crystal	symmetry	system	functional	remark	result
H atom adsorbed on Ru(0001) at a N precoverage of 5.9 nm⁻²	-	1.02 nm² cell	rev-vdW-DF2	this method missed its lab check on clean surfaces	energy of formation from H₂(g) -0.44 eV; change in adsorption energy relative to the clean surface (positive = weaker binding) 0.18 eV
elementary step SiH₂SiH₂_ad → 2 SiH₂_ad on Si-terminated CoSi₂(111)	-	-	optB88-vdW//rev-vdW-DF2	the same calculation in rev-vdW-DF2 missed its lab check; a bond is so stretched that an adsorbate may be little more than its pieces; no saddle was found on the path	ΔE_max of the proposed path vs. adsorbed reactant 0.01 eV
carbon-doped HfO₂ in the polar Pca2_1 phase, C on 3.12% of cation sites	-	stress-free, one quasi-random Hf31CO64 cell	HSE06	not checked against measurements	mean optical dielectric constant 4.35
bare (111) face of platinum	-	(benzene)(1,3-cyclohexadiene)ruthenium adsorbed, 1.07 nm² cell	transition-state theory on r2SCAN+rVV10	a lower, reacted state exists; its electronic state is in doubt	Arrhenius Ea for molecular desorption at 250 °C 1.81 eV; log10(ν_des / s⁻¹) for desorption of the intact molecule at 250 °C 18.8; base-10 logarithm of the rate constant for desorption of the intact molecule in s⁻¹ at 150 °C -2.8; base-10 logarithm of the rate constant for desorption of the intact molecule in s⁻¹ at 250 °C 1.3; base-10 logarithm of the rate constant for desorption of the intact molecule in s⁻¹ at 350 °C 4.1; base-10 logarithm of the rate constant for desorption of the intact molecule in s⁻¹ at 450 °C 6.1
MeOH adsorbed on fluorinated β-Ga2O3(010), with 2.9 terminal F and 8.7 bridging F per nm²	-	coverage 0.73 per nm², intact	r2SCAN+rVV10	the surface is metastable, as it has a lower form	adsorption-induced deformation energy of the surface 0.46 eV; deformation energy of the adsorbate 0.08 eV; interaction energy of the strained adsorbate and surface in the distortion/interaction analysis -2.39 eV; change in nonlocal dispersion energy on adsorption -0.19 eV; change in zero-point energy upon adsorption 0.10 eV; top harmonic vibrational wavenumber of the adsorbate 3179 cm⁻¹
amorphous indium gallium zinc oxide with an atomic ratio of In:Ga:Zn = 4:1:1	-	O atom (bonded to 1 In, 1 Ga and 1 Zn; 3.30 Å from the defect) at interstitial H (charge +1; as a hydroxyl; nearest metals In at 2.7 Å, Ga at 2.7 Å, In at 2.7 Å, In at 2.8 Å and In at 2.9 Å)	r2SCAN	not checked against measurements; a learned potential made the glass; without the cell's charged background, about 0.2 eV higher per unit of positive charge; with the core hole its sign may differ	initial-state oxygen 1s core-electron binding energy minus its mean value in the film without defects 0.09 eV; ΔEB(O 1s, initial state) with respect to the same site in the defect-free cell 0.10 eV
NiSi2	Fm-3m	Al on Si's site	LAK + defect scattering theory	not checked against measurements; the real crystal may never be dilute in its defects	specific residual resistivity (dilute limit) 1.99 μΩ cm per at.%
amorphous In-Ga-Zn oxide (In:Ga:Zn = 1:3:6)	-	O atom (bonded to 1 In and 3 Zn; 3.43 Å from the defect) at an O vacancy (charge +2; the missing O was bonded to 4 Zn; nearest metals Zn at 2.2 Å, Zn at 2.3 Å, Zn at 2.5 Å, Zn at 2.6 Å and Zn at 2.7 Å)	r2SCAN	such values missed their lab check; a learned potential made the glass	¹⁷O quadrupole coupling C_Q (eQV_zz/h) -3.39 MHz; ηQ 0.09